Calculated properties

1. Ti2As (I4/mmm): rev-vdW-DF2 density of states N(E) averaged over approximately E_F ± 0.2 eV 0.733 states/eV per atom
2. TiNb4CN4 (P3m1): r2SCAN meta-GGA density of states N(E) averaged over approximately E_F ± 0.2 eV 0.473 states/eV per atom
3. Mo2Ge (I4/mmm): DFT-LDA density of states N(E) averaged over approximately E_F ± 0.2 eV 0.653 states/eV per atom, average v_F 4.580 10⁵ m/s
4. MgHfZn2 (Fm-3m), on the lattice of MgTiZn2: r2SCAN meta-GGA density of states N(E) averaged over approximately E_F ± 0.2 eV 0.247 states/eV per atom, average v_F 6.686 10⁵ m/s, isotropically averaged Drude plasma energy 4.585 eV, (ρλ)_avg over directions 18.30 10⁻¹⁶ Ω m²